Y3Sb2S (P-3m1) by PET-OMat-S (machine-learned potential) -> stiffness matrix element C44 55.13 GPa, νH 0.262, speed of sound (longitudinal, polycrystalline) 4.544 km s⁻¹, aggregate shear-wave velocity VS 2.581 km s⁻¹, θD^el 285.4 K
Sc6PtSeS (No. 174) by PBEsol -> ΔHf -1.05 eV atom⁻¹
ordered CuGa0.5Al0.5SSe (No. 5), Cl atom occupying a S lattice site, 25% Cl substitution by r²SCAN -> total spin magnetic moment of the cell 0.997 Bohr magnetons, largest on-site spin moment 0.252 Bohr magnetons
CaBiS2Cl (No. 12), Sb atom occupying a Bi lattice site, site fraction 1/6 by HSE06 -> calculated largest energy gap near the Fermi level 2.795 eV, calculated energy separation between the highest filled and lowest empty states 2.795 eV